Simulation summary

formula & case & theory & remark & result \\
\hline
amorphous SiO2 with 4.1 OH per nm² & methanesulfonic acid adsorbed, 1.45 nm² cell & transition-state theory on ωB97M-V//r2SCAN+rVV10 & not checked against measurements; one patch of a glass that a learned potential made; the slab has a lower form & Arrhenius desorption activation energy of the intact molecule at 250 °C 1.17 eV; log10 k_des (k_des in s⁻¹) for desorption of the intact molecule at 150 °C 4.3; log10 k_des (k_des in s⁻¹) for desorption of the intact molecule at 250 °C 7.0; log10 k_des (k_des in s⁻¹) for desorption of the intact molecule at 350 °C 8.8; log10 k_des (k_des in s⁻¹) for desorption of the intact molecule at 450 °C 10.0 \\
bare Ru(0001) & (cyclopentadienyl)tris(dimethylamido)hafnium adsorbed, 1.01 nm² cell & transition-state theory on rev-vdW-DF2//r2SCAN+rVV10 & this method missed its lab check on desorption; crowded by its periodic images & Arrhenius desorption activation energy of the intact molecule at 250 °C 2.73 eV; log10 k_des (k_des in s⁻¹) for desorption of the intact molecule at 150 °C -8.7; log10 k_des (k_des in s⁻¹) for desorption of the intact molecule at 250 °C -2.4; log10 k_des (k_des in s⁻¹) for desorption of the intact molecule at 350 °C 1.8; log10 k_des (k_des in s⁻¹) for desorption of the intact molecule at 450 °C 4.8 \\
amorphous Si3N4 surface with 4.3 NH2 nm⁻² and 4.3 NH nm⁻² & TaCl5 adsorbed, 1.16 nm² surface unit cell & transition-state theory on ωB97M-V//r2SCAN+rVV10 & not checked against measurements; includes a surface proton's move; one patch of a glass that a learned potential made; the slab has a lower form & Arrhenius desorption activation energy of the intact molecule at 250 °C 2.01 eV; log10 k_des (k_des in s⁻¹) for desorption of the intact molecule at 150 °C -5.5; log10 k_des (k_des in s⁻¹) for desorption of the intact molecule at 250 °C -0.9; log10 k_des (k_des in s⁻¹) for desorption of the intact molecule at 350 °C 2.2; log10 k_des (k_des in s⁻¹) for desorption of the intact molecule at 450 °C 4.4 \\
amorphous HfO2 with 6.7 OH/nm² & tricarbonyl(trimethylenemethane)ruthenium adsorbed on a full inhibitor layer of bis(dimethylamino)dimethylsilane (bound by SiMe2(NMe2)2 + H* → SiC4H12N* + C2H7N; 1.7 per nm²), less one molecule per cell,, 1.19 nm² surface unit cell & transition-state theory on rev-vdW-DF2//r2SCAN+rVV10 & not checked against measurements; one patch of a glass that a learned potential made; with estimated vibrations & Arrhenius desorption activation energy of the intact molecule at 250 °C 0.73 eV; log10 k_des (k_des in s⁻¹) for desorption of the intact molecule at 150 °C 8.4; log10 k_des (k_des in s⁻¹) for desorption of the intact molecule at 250 °C 10.1; log10 k_des (k_des in s⁻¹) for desorption of the intact molecule at 350 °C 11.2 \\
clean W(110) & Mo(CO)6 adsorbed on a full inhibitor layer of 2,2,6,6-tetramethyl-3,5-heptanedione (enol) (bound by Hthd → C11H19O2* + ½ H2; 1.3 per nm²), less one molecule per cell,, 1.48 nm² surface unit cell & transition-state theory on rev-vdW-DF2//r2SCAN+rVV10 & not checked against measurements; the adsorbed molecule has taken so much charge that it has all but reacted; with estimated vibrations & Arrhenius desorption activation energy of the intact molecule at 250 °C 5.05 eV; log10 k_des (k_des in s⁻¹) for desorption of the intact molecule at 150 °C -40.6; log10 k_des (k_des in s⁻¹) for desorption of the intact molecule at 250 °C -29.1; log10 k_des (k_des in s⁻¹) for desorption of the intact molecule at 350 °C -21.3 \\
amorphous Al2O3 with 7.2 OH per nm² & bis(ethylcyclopentadienyl)ruthenium adsorbed on a full inhibitor layer of acetylacetone (enol) (bound by Hacac + OH* → C5H7O2* + H2O; 3.6 per nm²), less one molecule per cell,, 1.11 nm² cell & transition-state theory on HSE06-D3(BJ)//r2SCAN+rVV10 & not checked against measurements; one patch of a glass that a learned potential made; the slab has a lower form; with estimated vibrations & Arrhenius desorption activation energy of the intact molecule at 250 °C 0.66 eV; log10 k_des (k_des in s⁻¹) for desorption of the intact molecule at 150 °C 10.4; log10 k_des (k_des in s⁻¹) for desorption of the intact molecule at 250 °C 11.9; log10 k_des (k_des in s⁻¹) for desorption of the intact molecule at 350 °C 12.9 \\
hydroxylated monoclinic ZrO2(-111), with 4.5 bridging OH per nm² & tetrakis(dimethylamido)zirconium adsorbed, 1.33 nm² cell & transition-state theory on HSE06-D3(BJ)//r2SCAN+rVV10 & not checked against measurements; includes a rearrangement of the surface & Arrhenius desorption activation energy of the intact molecule at 250 °C 3.10 eV; log10 k_des (k_des in s⁻¹) for desorption of the intact molecule at 150 °C -11.4; log10 k_des (k_des in s⁻¹) for desorption of the intact molecule at 250 °C -4.3; log10 k_des (k_des in s⁻¹) for desorption of the intact molecule at 350 °C 0.5; log10 k_des (k_des in s⁻¹) for desorption of the intact molecule at 450 °C 3.9 \\
clean Mo(110) & MoOF4 adsorbed on a full inhibitor layer of acetylacetone (enol) (bound by Hacac → C5H7O2* + ½ H2; 3.3 per nm²), 1.54 nm² surface unit cell & transition-state theory on optB88-vdW//r2SCAN+rVV10 & not checked against measurements; each molecule is taken to wait as the bound ion; the adsorbed precursor is ionized, so this holds only at about one per cell; with estimated vibrations & Arrhenius desorption activation energy of the intact molecule at 400 °C 1.13 eV; log10 k_des (k_des in s⁻¹) for desorption of the intact molecule at 250 °C 5.0; log10 k_des (k_des in s⁻¹) for desorption of the intact molecule at 400 °C 7.5; log10 k_des (k_des in s⁻¹) for desorption of the intact molecule at 550 °C 9.0 \\
clean (100) surface of TiN & bis(ethylcyclopentadienyl)ruthenium adsorbed on a full inhibitor layer of butanal (bound by butanal → C4H7O* + ½ H2; 5.6 per nm²), 1.78 nm² surface unit cell & transition-state theory on rev-vdW-DF2//r2SCAN+rVV10 & not checked against measurements; with estimated vibrations & Arrhenius desorption activation energy of the intact molecule at 250 °C 0.56 eV; log10 k_des (k_des in s⁻¹) for desorption of the intact molecule at 150 °C 11.5; log10 k_des (k_des in s⁻¹) for desorption of the intact molecule at 250 °C 12.8 \\
amorphous TiO2 with 4.1 OH/nm² & tricarbonyl(trimethylenemethane)ruthenium adsorbed on a full inhibitor layer of 3-hexyne (bound by hexyne + H* → C6H11*; 2.7 per nm²), less one molecule per cell,, 1.46 nm² surface unit cell & transition-state theory on ωB97M-V//r2SCAN+rVV10 & not checked against measurements; one patch of a glass that a learned potential made; with estimated vibrations & Arrhenius desorption activation energy of the intact molecule at 250 °C 0.67 eV; log10 k_des (k_des in s⁻¹) for desorption of the intact molecule at 150 °C 9.6; log10 k_des (k_des in s⁻¹) for desorption of the intact molecule at 250 °C 11.1; log10 k_des (k_des in s⁻¹) for desorption of the intact molecule at 350 °C 12.1 \\